{"formula": "alpha-Al2O3", "sg": "R-3c", "case": "Ge_Al–H_i pair, charge state 0, C3 symmetry", "xc": "HSE06 at r²SCAN's lattice", "d(H–Ge) at the defect [Å]": 1.481}